Computed values

2H-CuAlO2 (space group P63/mmc), P substituting for Al, 1 in 8; PBEsol; substitution energy: 6.67 eV